We ran DFT-HSE06 on a free-standing 2D crystal of GeSb2Se2Te2 (remark: doubtful) and found that its electron affinity is 4.52 eV.
We ran PBE+U on Mn3O4Tl [Fm-3m] and found that its volume is 14.2 Å³ per atom.
When Fe3Li3NbO8 [R-3m] (+1.5% uniaxial strain along [0001]) is calculated with DFT-PBE, the volume is 10.6 Å³ per atom.
We ran SevenNet-l3i5+D3(BJ) (machine-learned potential) on CO5Sc2 [Imm2] (remark: without LO-TO splitting) and found that its highest zone-center phonon frequency is 1543 cm⁻¹.
When Co3Fe5Mn2 [P4/mmm] is calculated with PET-OMat-S (machine-learned potential), the bulk modulus is 182 GPa.
We ran HSE06@PBE on ordered Si0.5Ge0.5ZrO4 [Pmm2] and found that its computed smallest direct gap is 3.215 eV.
When Cu2Mn3O8V [R-3m] is calculated with DFT-PBEsol, the net magnetic moment is 0.66 μB per atom.
We ran RPBE on BeZnSeTe [P3m1] and found that its mean electron effective mass is 0.19 electron masses.
When BaPbO2S [P4/mmm] is calculated with PBE+D3, the volume is 21.0 Å³ per atom.
When O2Zr [P4_2/nmc] is calculated with DFT (LDA), the formation energy is -4.02 eV per atom. Experimentally, O2Zr (monoclinic, P21/c) has a formation enthalpy of -261.5 kcal/mol (298 K).
We ran PET-OMat-S (machine-learned potential) on Al2NiRu [P4/mmm] (+1.6% uniaxial strain along [001], other dimensions held) and found that its energy relative to the unstrained cell is 2.956 meV/atom and its uniaxial stress, positive in tension is 4.435 GPa.
When ordered In0.25Ga0.25Al0.5P [Pm] (+6.75% shear strain between [001] and [100]) is calculated with PET-MAD-S 1.6 (machine-learned potential), the energy relative to the unstrained cell is 11.39 meV/atom and the shear stress is 2.463 GPa.